First-principles data

4H-SiC, aluminum atom occupying a silicon lattice site paired with an aluminum atom occupying a silicon lattice site (Al_{Si}–Al_{Si}), 4H polytype, charge -1, spin 1/2, on the hexagonal site of Si and the hexagonal site of Si, about Cs symmetry, nucleus: C with 4 Si at 1.88 to 1.89 Å, 3.0 Å from the atom with the most spin, mean of 2 alike
functional: hybrid DFT (HSE06)
A_iso(¹³C): 1.35 MHz
anisotropic ¹³C HFC A_aniso (A∥ = A_iso + 2A_aniso): 2.40 MHz
spin-up minus spin-down electron count in the atom's Voronoi cell: 0.019 electrons
N_s↑ − N_s↓ in the atom's PAW sphere: 0.001 electrons
p contribution to the site's PAW-sphere spin magnetisation: 0.013 electrons

cubic diamond (C), substitutional nickel (Ni_{C}), charge -2, spin 1, about C3v symmetry, nucleus: C with 4 C at 1.48 to 1.56 Å, 2.51 Å from the atom with the most spin, mean of 3 alike
functional: r²SCAN on HSE06 geometries
remark: in a test radical the isotropic part was over 25% off the all-electron value
A_iso(¹³C): 7.17 MHz
anisotropic ¹³C HFC A_aniso (A∥ = A_iso + 2A_aniso): 1.06 MHz

alpha-Al2O3, carbon atom occupying an oxygen lattice site paired with a gallium atom occupying an aluminum lattice site (C_{O}–Ga_{Al}), charge 0, spin 1, about C1 symmetry, nucleus: C with 1 Ga at 1.90 Å and 3 Al at 1.94 to 2.13 Å, part of the defect and with the most spin
functional: r²SCAN on HSE06 geometries
remark: in a test radical the isotropic part was over 25% off the all-electron value
A_iso(¹³C): 79.3 MHz
anisotropic ¹³C HFC A_aniso (A∥ = A_iso + 2A_aniso): -35.1 MHz